Computed values

MgO$_{6}$Zn$_{5}$ (space group P31m) by rigid-ion Morse (force field) → elastic constant C44 42.37 GPa, Poisson's ratio (Hill average) 0.381, longitudinal speed of sound in a polycrystal 6.071 km/s, transverse speed of sound in a polycrystal 2.664 km/s, elastic Debye temperature 394.5 K
AgAs$_{2}$Ga$_{3}$Te$_{2}$ (space group P$\bar{4}$m2) by BLYP → elastic constant C44 24.52 GPa, Poisson's ratio (Hill average) 0.275, longitudinal speed of sound in a polycrystal 3.635 km/s, transverse speed of sound in a polycrystal 2.025 km/s, elastic Debye temperature 217.3 K
Cd$_{2}$S$_{3}$Se$_{3}$Zn$_{4}$ (space group P3m1) by Stillinger-Weber (force field) → elastic constant C44 34.29 GPa, Poisson's ratio (Hill average) 0.293, longitudinal speed of sound in a polycrystal 4.885 km/s, transverse speed of sound in a polycrystal 2.644 km/s, elastic Debye temperature 309.6 K
Sc2InAl3N6 (space group P-3m1) by PET-OMAD-S+D3(BJ) (machine-learned potential) → elastic constant C44 139.0 GPa, Poisson's ratio (Hill average) 0.224, longitudinal speed of sound in a polycrystal 9.117 km/s, transverse speed of sound in a polycrystal 5.435 km/s, elastic Debye temperature 839.4 K
Au$_{2}$HgScSi$_{2}$ (space group P$\bar{6}$m2) by PET-OMAD-S (machine-learned potential) → elastic constant C44 26.80 GPa, Poisson's ratio (Hill average) 0.336, longitudinal speed of sound in a polycrystal 3.760 km/s, transverse speed of sound in a polycrystal 1.869 km/s, elastic Debye temperature 239.1 K
Re2CoZn (space group P4mm) by PET-OMat-S (machine-learned potential) → elastic constant C44 119.8 GPa, Poisson's ratio (Hill average) 0.336, longitudinal speed of sound in a polycrystal 4.588 km/s, transverse speed of sound in a polycrystal 2.280 km/s, elastic Debye temperature 318.5 K
Pd$_{2}$PtTa (space group P4/mmm) by MACE-MPA-0 (machine-learned potential) → elastic constant C44 69.90 GPa, Poisson's ratio (Hill average) 0.336, longitudinal speed of sound in a polycrystal 4.457 km/s, transverse speed of sound in a polycrystal 2.216 km/s, elastic Debye temperature 295.3 K
GeTiZn (space group P$\bar{6}$m2) by HSEsol → elastic constant C44 66.29 GPa
NaIrTe2 (space group P-3m1) by PET-OMAD-S (machine-learned potential) → elastic constant C44 21.14 GPa, Poisson's ratio (Hill average) 0.278, longitudinal speed of sound in a polycrystal 3.372 km/s, transverse speed of sound in a polycrystal 1.868 km/s, elastic Debye temperature 212.3 K
GaAl2PSb2 (space group P3m1) by PET-OMAD-S (machine-learned potential) → elastic constant C44 25.92 GPa, Poisson's ratio (Hill average) 0.281, Vickers hardness (empirical estimate) 4.324 GPa, longitudinal speed of sound in a polycrystal 4.713 km/s, transverse speed of sound in a polycrystal 2.599 km/s, elastic Debye temperature 291.1 K
AsCa$_{4}$ClS$_{2}$ (space group I4/mmm) by MACE-MPA-0 (machine-learned potential) → elastic constant C44 26.56 GPa, Poisson's ratio (Hill average) 0.234, longitudinal speed of sound in a polycrystal 5.814 km/s, transverse speed of sound in a polycrystal 3.429 km/s, elastic Debye temperature 387.6 K
L12 Ir$_{3}$Ti by GGA-PBEsol → elastic constant C44 254.6 GPa, Poisson's ratio (Hill average) 0.257, longitudinal speed of sound in a polycrystal 5.624 km/s, transverse speed of sound in a polycrystal 3.216 km/s, elastic Debye temperature 440.4 K
K$_{2}$PRb (space group Fm$\bar{3}$m) by DFT-LDA → elastic constant C44 16.79 GPa, Poisson's ratio (Hill average) 0.263, longitudinal speed of sound in a polycrystal 3.568 km/s, transverse speed of sound in a polycrystal 2.024 km/s, elastic Debye temperature 217.6 K
GePb$_{5}$Sn$_{2}$ (space group P3m1) by PET-OMat-S (machine-learned potential) → elastic constant C44 9.43 GPa, Poisson's ratio (Hill average) 0.340, longitudinal speed of sound in a polycrystal 2.493 km/s, transverse speed of sound in a polycrystal 1.226 km/s, elastic Debye temperature 120.6 K
Ir$_{2}$Si (space group Fm$\bar{3}$m) by DFT-LDA → elastic constant C44 46.87 GPa, Poisson's ratio (Hill average) 0.378, longitudinal speed of sound in a polycrystal 4.975 km/s, transverse speed of sound in a polycrystal 2.204 km/s, elastic Debye temperature 303.6 K
CaGa$_{3}$Mg (space group I$\bar{4}$m2) by PET-MAD-S 1.6 (machine-learned potential) → elastic constant C44 36.43 GPa, Poisson's ratio (Hill average) 0.228, longitudinal speed of sound in a polycrystal 4.732 km/s, transverse speed of sound in a polycrystal 2.808 km/s, elastic Debye temperature 337.5 K
Al$_{2}$Ga$_{4}$P$_{5}$Sb (space group P3m1) by GFN1-xTB (tight binding) → elastic constant C44 23.42 GPa, Poisson's ratio (Hill average) 0.314, Vickers hardness (empirical estimate) 4.474 GPa, longitudinal speed of sound in a polycrystal 5.426 km/s, transverse speed of sound in a polycrystal 2.826 km/s, elastic Debye temperature 332.3 K
CsKRb$_{2}$S$_{2}$ (space group P$\bar{4}$m2) by SevenNet-l3i5+D3(BJ) (machine-learned potential) → elastic constant C44 4.16 GPa, highest zone-centre vibration of the computed cell 171.1 cm⁻¹, energy of mixing from Rb3KS2 and Cs3KS2 in the P-4m2 structure 0.403 meV/atom, Poisson's ratio (Hill average) 0.344, longitudinal speed of sound in a polycrystal 2.937 km/s, transverse speed of sound in a polycrystal 1.434 km/s
NaScTe$_{2}$ (space group P$\bar{3}$m1) by PET-OMAD-S (machine-learned potential) → elastic constant C44 18.29 GPa, Poisson's ratio (Hill average) 0.250, longitudinal speed of sound in a polycrystal 3.580 km/s, transverse speed of sound in a polycrystal 2.068 km/s, elastic Debye temperature 224.8 K
ZrAgAl2 (space group P4/mmm) by EAM (force field) → elastic constant C44 22.57 GPa, Poisson's ratio (Hill average) 0.445, longitudinal speed of sound in a polycrystal 3.960 km/s, transverse speed of sound in a polycrystal 1.248 km/s, elastic Debye temperature 160.2 K
MgO$_{2}$Sr (space group P3$_{1}$21) by rigid-ion Morse (force field) → elastic constant C44 20.72 GPa, Poisson's ratio (Hill average) 0.377, longitudinal speed of sound in a polycrystal 5.298 km/s, transverse speed of sound in a polycrystal 2.357 km/s, elastic Debye temperature 315.8 K
Ge$_{3}$S$_{2}$Te (space group P$\bar{3}$m1) by GGA-PBEsol → elastic constant C44 70.53 GPa, Poisson's ratio (Hill average) 0.201, longitudinal speed of sound in a polycrystal 4.942 km/s, transverse speed of sound in a polycrystal 3.024 km/s, elastic Debye temperature 359.7 K
Al$_{2}$AuTi$_{3}$ (space group P4/mmm) by EAM (force field) → elastic constant C44 27.56 GPa, Poisson's ratio (Hill average) 0.358, longitudinal speed of sound in a polycrystal 3.891 km/s, transverse speed of sound in a polycrystal 1.829 km/s, elastic Debye temperature 235.2 K
AgNiIn3 (space group P3m1) by PET-OMat-S (machine-learned potential) → elastic constant C44 28.03 GPa, Poisson's ratio (Hill average) 0.332, longitudinal speed of sound in a polycrystal 3.531 km/s, transverse speed of sound in a polycrystal 1.772 km/s, elastic Debye temperature 215.8 K
Ag$_{2}$PbTe$_{4}$Zn (space group I$\bar{4}$2m) by PET-MAD-S 1.6 (machine-learned potential) → elastic constant C44 18.52 GPa, Poisson's ratio (Hill average) 0.372, longitudinal speed of sound in a polycrystal 3.024 km/s, transverse speed of sound in a polycrystal 1.364 km/s, elastic Debye temperature 142.7 K
AsCuLa (space group P6$_{3}$/mmc) by PET-MAD-S 1.6 (machine-learned potential) → elastic constant C44 43.96 GPa, Poisson's ratio (Hill average) 0.280, longitudinal speed of sound in a polycrystal 4.346 km/s, transverse speed of sound in a polycrystal 2.403 km/s, elastic Debye temperature 287.0 K
RhMoZr2 (space group P4/mmm) by SevenNet-l3i5 (machine-learned potential) → elastic constant C44 17.41 GPa, Poisson's ratio (Hill average) 0.435, longitudinal speed of sound in a polycrystal 4.650 km/s, transverse speed of sound in a polycrystal 1.577 km/s, elastic Debye temperature 201.5 K
In5NP3As (space group R3m) by MACE-MPA-0 (machine-learned potential) → elastic constant C44 22.90 GPa, Poisson's ratio (Hill average) 0.329, Vickers hardness (empirical estimate) 4.027 GPa, longitudinal speed of sound in a polycrystal 4.556 km/s, transverse speed of sound in a polycrystal 2.300 km/s, elastic Debye temperature 262.9 K
As$_{2}$Cd$_{2}$CsK (space group P$\bar{3}$m1) by GGA-PBEsol → elastic constant C44 12.50 GPa, Poisson's ratio (Hill average) 0.243, longitudinal speed of sound in a polycrystal 3.269 km/s, transverse speed of sound in a polycrystal 1.905 km/s, elastic Debye temperature 198.9 K
AlCsSi (space group P$\bar{6}$m2) by WC → elastic constant C44 11.96 GPa, Poisson's ratio (Hill average) 0.231, longitudinal speed of sound in a polycrystal 4.299 km/s, transverse speed of sound in a polycrystal 2.542 km/s, elastic Debye temperature 264.9 K
AsGa$_{7}$P$_{3}$Sb$_{3}$ (space group R3m) by PET-MAD-S 1.6+D3(BJ) (machine-learned potential) → elastic constant C44 35.07 GPa, Poisson's ratio (Hill average) 0.249, Vickers hardness (empirical estimate) 5.835 GPa, longitudinal speed of sound in a polycrystal 4.765 km/s, transverse speed of sound in a polycrystal 2.754 km/s, elastic Debye temperature 316.5 K
Sc3PtZn3Si2 (space group P-62m) by PET-MAD-S 1.6 (machine-learned potential) → elastic constant C44 75.12 GPa, Poisson's ratio (Hill average) 0.253, longitudinal speed of sound in a polycrystal 5.322 km/s, transverse speed of sound in a polycrystal 3.059 km/s, elastic Debye temperature 394.9 K